the molybdenum cobalt nickel silicide MoCoNi2Si5 (Imm2, No. 44) was studied in DFT (PBEsol), where its formation energy equals -0.39 eV/atom.

Within HSE06 hybrid DFT, Ni_Si in cobalt iron silicide Co2FeSi (Fm-3m, No. 225) (on 1 of 8 sublattice sites) is found to have a DOS near EF (about ±0.4 eV) of 0.119 states/eV per atom, a spin polarization near EF of 86.27 %, a net magnetic moment of the simulation cell (spin only) of 50 Bohr magnetons and a highest spin moment of any atom of 3.320 Bohr magnetons.

The (11-20) surface plane of zirconium zinc indium carbide Zr4ZnInC2 (P-6m2, No. 187) (8.3 Å thin film) was studied in r2SCAN+D3(BJ), where its work function equals 3.02 eV.

Within DFT (PBEsol), Y8GeP3Se4 (R-3m, No. 166) is found to have a DOS near EF (about ±0.4 eV) of 0.294 states/eV per atom.

Within HSE06 hybrid DFT, neutral Pd_W in MgWPd6 intermetallic (P4/mmm, No. 123) (32 atoms per supercell, pure elements as reference) (remark: doubtful: it includes the strain energy of another functional's geometry) is found to have a formation energy of -0.17 eV.

The (10-10) surface plane of La3Sb2S (P-3m1, No. 164) (15.3 Å thin film) was studied in r2SCAN meta-GGA, where its DOS near EF (about ±0.2 eV) equals 0.389 states/eV per atom.

Rh_Ta (site 1 of 2) in β-BiTaO4 (on 1 of 4 sublattice sites) was studied in r2SCAN-L (remark: doubtful: it includes the strain energy of another functional's geometry), where its energy of substitution equals 8.78 eV.

Within DFT (PBEsol), the cesium yttrium cadmium bromide CsYCdBr6 (P312, No. 149) (remark: doubtful) is found to have a hole effective mass (harmonic mean over directions) of 3.666 m_e.

The (10-11) surface plane of iron germanide Fe3Ge2 (R-3m, No. 166) (12.5 Å thin film) was studied in r2SCAN meta-GGA, where its DOS near EF (about ±0.2 eV) equals 0.520 states/eV per atom, its spin polarization near EF equals -15.71 % and its highest spin moment of any atom equals 2.886 Bohr magnetons.

The (10-11) surface plane of V4W intermetallic (R-3m, No. 166) (10.6 Å thin film) was studied in r2SCAN+SOC, where its work function equals 3.76 eV.

Within DFT (PBEsol), the (100) surface of LaPdNiSb2 (P4/nmm) (6.8 Å film) is found to have a work function of 4.05 eV.

Within DFT (PBEsol), the (10-10) surface plane of Sc2GeSe (R-3m, No. 166) (4.4 Å thin film) is found to have a DOS near EF (about ±0.2 eV) of 0.680 states/eV per atom.